Simulation summary

BaSr₂TeSe₂ (No. 9) by DFT (r2SCAN) -> volume 35.2 Å³ per atom
Ta₂GaC (No. 160) by DFT (PBEsol) -> formation energy -0.58 eV per atom